DFT results

Calculations on tetragonal NbPt (#129) (cell parameters taken from WPt) with rSCAN yield a density of states within about 0.2 eV of the Fermi level of 0.551 states/eV per atom and a mean Fermi velocity of 5.461 10⁵ m/s. Calculations on tetragonal ordered Hf$_{0.5}$Ti$_{0.5}$Zn (#99) with DFT-LDA yield a density of states within about 0.2 eV of the Fermi level of 0.695 states/eV per atom and a mean Fermi velocity of 3.371 10⁵ m/s. Calculations on orthorhombic Ti$_2$ZnGe$_3$ (#38) (+2% biaxial strain parallel to (100), zero out-of-plane strain) with TASK yield a density of states within about 0.2 eV of the Fermi level of 0.452 states/eV per atom. With DFT-LDA, we obtain for Ca2AgSi (Fm-3m) a density of states within about 0.2 eV of the Fermi level of 0.430 states/eV per atom and a mean Fermi velocity of 5.343 10⁵ m/s. With rVV10, we obtain for 1T-TaTe$_2$ (#164) a density of states within about 0.2 eV of the Fermi level of 0.652 states/eV per atom and a mean Fermi velocity of 4.724 10⁵ m/s. Calculations on hexagonal ordered Hf$_{0.5}$Ti$_{0.5}$Ni$_3$ (#187) with r2SCAN+rVV10 (remark: doubtful: the average over energy may be far from the value at the Fermi level itself, and can even change the other way) yield a density of states within about 0.2 eV of the Fermi level of 0.277 states/eV per atom. Calculations on cubic Cu$_3$AsSe$_4$ (#215) (P = 1.5 GPa) with HSEsol yield a density of states within about 0.2 eV of the Fermi level of 0.135 states/eV per atom. Calculations on orthorhombic SrCa$_2$Ga$_4$ (#71) (ε$_{biax}$ = +2.4% in the (001) plane) with HSE yield a density of states within about 0.2 eV of the Fermi level of 0.404 states/eV per atom, an energy relative to the unstrained cell of 8.846 meV/atom and a mean in-plane stress, positive in tension of 2.067 GPa. Calculations on MgMnNi4Au2N2 (I4/mmm) (-1% biaxial strain in the (100) plane) with vdW-DF-cx (remark: not the ground state) yield a density of states within about 0.2 eV of the Fermi level of 0.545 states/eV per atom, a spin polarisation near the Fermi level of -3.94 % and a largest spin moment on one atom of 3.091 μB. With GGA-PBEsol, we obtain for rhombohedral Sr$_2$CdCu (#160) a density of states within about 0.2 eV of the Fermi level of 0.711 states/eV per atom, a mean Fermi velocity of 4.764 10⁵ m/s, a shear modulus (Hill average) of 7.63 GPa, a Young's modulus (Hill average) of 20.47 GPa, an elastic constant C11 of 42.38 GPa and an elastic constant C12 of 27.24 GPa. Calculations on PdV (Pm-3m) with r2SCAN+rVV10 yield a density of states within about 0.2 eV of the Fermi level of 1.135 states/eV per atom and a largest spin moment on one atom of 2.187 μB. With optB86b-vdW, we obtain for cubic RbSrMgIn (#216) a density of states within about 0.2 eV of the Fermi level of 0.972 states/eV per atom and a mean Fermi velocity of 4.023 10⁵ m/s. Calculations on tetragonal Co$_2$HfSi$_2$ (#139) with r2SCAN+SOC yield a density of states within about 0.2 eV of the Fermi level of 0.425 states/eV per atom. Calculations on L12 TaRh$_3$ (+6.75% shear deformation between [110] and [001]) with HSE yield a density of states within about 0.2 eV of the Fermi level of 0.349 states/eV per atom, a mean Fermi velocity of 6.882 10⁵ m/s, an energy relative to the unstrained cell of 42.96 meV/atom and a shear stress of 14.21 GPa. Calculations on Hf2NbAlC4 (Pmmm) with HSE yield a density of states within about 0.2 eV of the Fermi level of 0.097 states/eV per atom. Calculations on trigonal Ni$_2$HfAs$_2$ (#164) with GGA-PBEsol yield a density of states within about 0.2 eV of the Fermi level of 0.568 states/eV per atom, an elastic constant C11 of 244.8 GPa, an elastic constant C12 of 133.0 GPa, an elastic constant C13 of 106.1 GPa, an elastic constant C33 of 226.2 GPa and an elastic constant C44 of -12.37 GPa. With TM, we obtain for ZrTiAg (I4mm) (+2% uniaxial strain along [100], other dimensions held) a density of states within about 0.2 eV of the Fermi level of 0.627 states/eV per atom, a mean Fermi velocity of 3.334 10⁵ m/s, an energy relative to the unstrained cell of 3.483 meV/atom and a uniaxial stress, positive in tension of 3.355 GPa. Calculations on B1 InP (ε_[111] = -1.5%, uniaxial) with r²SCAN yield a density of states within about 0.2 eV of the Fermi level of 0.497 states/eV per atom, a mean Fermi velocity of 7.029 10⁵ m/s, an energy relative to the unstrained cell of 1.558 meV/atom and a uniaxial stress, positive in tension of -1.529 GPa. Calculations on BiTeO (I4/mmm) with GGA-PBEsol yield a density of states within about 0.2 eV of the Fermi level of 0.144 states/eV per atom, a shear modulus (Hill average) of 14.31 GPa, a Young's modulus (Hill average) of 40.20 GPa, an elastic constant C11 of 103.7 GPa, an elastic constant C12 of 69.98 GPa and an elastic constant C13 of 46.44 GPa. With OFR2, we obtain for tetragonal MgTaIr$_2$ (#123) a density of states within about 0.2 eV of the Fermi level of 0.554 states/eV per atom and a mean Fermi velocity of 5.827 10⁵ m/s. Calculations on cubic Si$_4$GeC$_3$ (#215) (ε$_{biax}$ = +1.6% in the (001) plane) with r2SCAN+D3(BJ) yield a density of states within about 0.2 eV of the Fermi level of 0.120 states/eV per atom, an energy relative to the unstrained cell of 6.265 meV/atom and a mean in-plane stress, positive in tension of 4.953 GPa. With r2SCAN+SOC, we obtain for hexagonal BaCdSn (#194) a density of states within about 0.2 eV of the Fermi level of 0.160 states/eV per atom. Calculations on hexagonal YNiSb (#194) with DFT-LDA (remark: doubtful: the k-mesh, or the interpolation on it, may be too coarse) yield a density of states within about 0.2 eV of the Fermi level of 0.404 states/eV per atom. Calculations on hexagonal Sc$_3$Ag$_2$Zn$_3$ (#189) with r2SCAN+SOC yield a density of states within about 0.2 eV of the Fermi level of 0.800 states/eV per atom. Calculations on C15 TiCo$_2$ (#227) with rSCAN yield a density of states within about 0.2 eV of the Fermi level of 1.341 states/eV per atom. Calculations on tetragonal TiZnGa$_2$ (#123) with r2SCAN+SOC yield a density of states within about 0.2 eV of the Fermi level of 0.260 states/eV per atom. With N12, we obtain for Mg2Zn3Al (R-3m) (+0.8% biaxial strain in the (0001) plane) a density of states within about 0.2 eV of the Fermi level of 0.325 states/eV per atom, an energy relative to the unstrained cell of 0.595 meV/atom and a mean in-plane stress, positive in tension of 1.050 GPa. Calculations on hexagonal CaYPd$_4$In$_2$ (#187) with DFT-LDA yield a density of states within about 0.2 eV of the Fermi level of 0.523 states/eV per atom. Calculations on tetragonal SrZn$_2$AlSi (#107) with LAK yield a density of states within about 0.2 eV of the Fermi level of 0.223 states/eV per atom. With HSE, we obtain for hexagonal Cu$_3$Sn (#194) (+3% biaxial strain parallel to (11$\bar{2}$0), zero out-of-plane strain) a density of states within about 0.2 eV of the Fermi level of 0.196 states/eV per atom, an energy relative to the unstrained cell of 17.17 meV/atom and a mean in-plane stress, positive in tension of 6.039 GPa. Calculations on tetragonal Pd$_3$In$_2$ (#139) with LAK yield a density of states within about 0.2 eV of the Fermi level of 0.321 states/eV per atom. Calculations on SnTiGe2Te2 (P4mm) (-1.2% uniaxial strain along [001]) with GGA-PBEsol yield a density of states within about 0.2 eV of the Fermi level of 0.440 states/eV per atom, an energy relative to the unstrained cell of 0.871 meV/atom and a uniaxial stress, positive in tension of -1.075 GPa.